First-principles data

Ba2P7Cl (#11) by HSE06 + spin-orbit coupling => undoped carriers of each sign (900 K) 4e+14 per cm³
Sn3AuSr (#65) by r2SCAN meta-GGA => field gradient Vzz (Au) -8.07 ×10²¹ V/m², field gradient's asymmetry (Au) 0.22
In0.1875Al0.8125As0.3125P0.6875/gallium arsenide heterojunction, pseudomorphic on GaAs(001) by HSE06 + spin-orbit coupling => electron barrier from the first layer into the second -0.007 eV
K2Co(H2P2O7)2·2H2O (P-1), at 300 K by r2SCAN+U => heat capacity weighted anharmonic linewidth percent of frequency 4.4